Computed values

We ran hybrid DFT (HSE06) on Si substituting for In in MgLaZnIn2 (I-4m2) (1 in 10) and found that its density of states within about 0.4 eV of the Fermi level is 0.260 states/eV per atom.